Au2La (space group Imma), (1 1 0) facet, 9.8 Å thick film
functional: MS-PBEl
remark: doubtful: it includes the strain energy of another functional's geometry
specific surface energy: 0.95 J m⁻²

NbTi2HfN4 (space group P4mm), B dopant on a N site (BN) (next to 1 Hf, 4 Nb and 1 Ti), 1 of 16 replaced
functional: DFT-PBEsol
remark: doubtful
substitution energy: 1.60 eV